baddeleyite-type hafnium dioxide, defect pair of a Sc dopant on a Hf site and a La dopant on a Hf site / HSE06 hybrid DFT (remark: the host may rearrange around La_Hf–Sc_Hf(+1); a lower state of La_Hf–Sc_Hf(+1) may be missing) / net spin moment (charge +1) 1 μB